Relaxed structures from a DFT study of a free-standing (10-10) film of 4 cation layers cut from α (corundum, R-3c) Al2O3; indexed on a 4.8 × 4.8 × 13.0 Å cell, bare

They can include metastable forms, forms that only their symmetry keeps from distorting, and reference structures, such as a clean host or a free molecule. Many lattices were held, and may come from another functional. Learned potentials proposed many of the starting structures, and made any amorphous part.

A film (16 Al and 24 O atoms), relaxed in r2SCAN+rVV10:
40
Lattice="4.7496 0 0 0 12.9631 0 0 0 19.3" pbc="T T F"
O 2.857 2.66 7.005
O 1.153 9.756 7.128
O 3.202 12.428 7.367
O 1.329 5.505 7.523
Al 2.468 1.113 7.723
O 4.063 7.416 7.719
Al 2.283 10.886 7.738
Al 2.241 3.998 7.843
O 0.721 1.04 8.015
Al 2.546 6.72 8.069
Al 0.153 8.996 8.33
O 3.493 10.035 8.672
Al 4.478 12.551 8.688
Al 0.165 6.19 8.849
O 3.366 5.159 8.875
O 1.387 7.564 9.045
O 1.303 11.744 9.025
O 3.372 1.158 9.318
O 1.492 3.341 9.281
Al 0.194 2.104 9.387
O 0.92 9.573 10.118
O 3.621 7.333 10.346
O 3.735 11.914 10.405
O 3.879 3.159 10.544
O 0.932 5.471 10.494
Al 2.093 11.065 10.507
Al 2.56 4.532 10.584
O 0.967 1.11 10.717
Al 2.124 8.283 10.748
Al 2.554 1.854 11.108
Al 4.503 10.366 11.111
O 2.973 9.734 11.468
Al 4.675 0.027 11.624
Al 0.219 4.075 11.554
Al 4.652 6.691 11.575
O 1.761 3.397 11.847
O 0.91 11.52 11.874
O 3.726 5.232 12.022
O 1.171 7.669 12.085
O 3.425 0.954 12.295

A film (16 Al and 24 O atoms), relaxed in r2SCAN+rVV10:
40
Lattice="4.7496 0 0 0 12.9631 0 0 0 18.9" pbc="T T F"
O 3.614 3.148 7.002
O 1.135 9.629 7.002
O 1.463 5.627 7.201
O 3.285 12.108 7.201
O 0.61 0.903 7.496
O 4.138 7.385 7.496
Al 2.362 4.12 7.578
Al 2.386 10.601 7.578
Al 2.149 0.339 7.922
Al 2.599 6.821 7.922
Al 4.561 2.393 8.254
Al 0.188 8.874 8.254
Al 0.251 6.093 8.506
Al 4.497 12.575 8.506
O 1.285 3.299 8.642
O 3.463 9.781 8.642
O 3.342 5.304 8.753
O 1.406 11.785 8.752
O 3.36 1.078 8.918
O 1.388 7.559 8.919
O 3.763 3.155 9.982
O 0.985 9.637 9.982
O 0.967 5.41 10.148
O 3.781 11.892 10.148
O 1.088 0.933 10.258
O 3.66 7.415 10.259
Al 2.626 4.621 10.395
Al 2.122 11.103 10.395
Al 2.562 1.84 10.646
Al 2.186 8.321 10.646
Al 0.224 3.893 10.979
Al 4.524 10.375 10.979
Al 0.011 0.113 11.322
Al 4.737 6.594 11.322
O 1.763 3.329 11.404
O 2.985 9.811 11.404
O 3.838 5.088 11.699
O 0.91 11.569 11.699
O 3.51 1.085 11.897
O 1.238 7.566 11.898
